Calculated properties

[PBE] ordered Ge1.5Si1.5N4 (R3): computed smallest direct gap = 3.071 eV
[LDA] ZnSnO2 (P4mm): computed smallest direct gap = 1.890 eV
[r2SCAN+D3(BJ)] CSi2N4 (P21/m): computed smallest direct gap = 2.787 eV
[PET-OMat-S (machine-learned potential)] BaPtGe (P213): formation energy = -0.85 eV/atom
[LDA+U] Mn2ZrTiO6 (R3), biaxial ε_∥ = +3.6%, (0001) plane (remark: not the ground state): largest spin moment on one atom = 4.599 μB
[PBE] La2HfCo16 (R3m): lattice constant a = 8.500 Å, lattice constant c = 12.31 Å
[PBE] HfNbS4, nanosheet, biaxially strained in plane by -1%: work function = 5.40 eV
[LDA] rock-salt NbC (Fm-3m), +2.25% biaxial strain in the (001) plane: density of states within about 0.2 eV of the Fermi level = 0.383 states/eV per atom, mean Fermi velocity = 7.786 10⁵ m/s, energy relative to the unstrained cell = 26.19 meV/atom, mean in-plane stress, positive in tension = 16.14 GPa